Simulation summary

Formula & Symmetry & System & Method & Result \\
\hline
molybdenum & Im-3m & Al_Mo–P_Mo defect pair, supercell with 108 lattice sites & r²SCAN & Al-P distance (in the most stable configuration found) 5.22 Å \\
TS of Al–P bond cleavage by OH⁻ in water, for the AlCl2(H2O)–PH2 cluster model of AlP & - & 3 further explicit waters, etchant at 1 mol/L, hydrolysis; at this point: Al-P breaks and H transfer & B3LYP-D4/C-PCM & Al-P distance (bond to the leaving group) 3.099 Å; magnitude of the imaginary frequency 165 cm-1 \\
TS1 for aqueous H2O2 oxidation of the Al-P bond in the AlP cluster AlCl2(H2O)-PH2 & - & 3 further explicit waters, etchant at 1 mol/L, multistep oxidation; at this point: 3 H transfers & B3LYP-D4/C-PCM & Al-P distance (bond to the leaving group) 2.464 Å; magnitude of the imaginary frequency 1000 cm-1 \\